Computed values

Rb2P3 (Fmmm) was studied in DFT (r2SCAN), where its net magnetic moment equals 0.00 μB/atom.
rhombohedral Al4C3 (R-3m) was studied in hybrid DFT (HSE06), where its net magnetic moment equals 0.00 μB/atom.
Within DFT (r2SCAN), DyLuS2 (P4/mmm) (remark: 4f moments left out) is found to have a net magnetic moment of 0.00 μB/atom.
Within DFT (r2SCAN), ErMo2Si2C (P4/mmm) (remark: 4f moments left out) is found to have a net magnetic moment of 0.00 μB/atom.
KAg2BS3 (C2/c) was studied in r2SCAN+rVV10, where its net magnetic moment equals 0.00 μB/atom.
Within DFT (r2SCAN), Ti9N (P-31m) is found to have a net magnetic moment of 0.00 μB/atom.
Within hybrid DFT (HSE06), NaLiP2O6 (C2) is found to have a net magnetic moment of 0.00 μB/atom.
LiV2F6 (R3) was studied in DFT (r2SCAN) (remark: the magnetic order is undecided), where its net magnetic moment equals 0.56 μB/atom.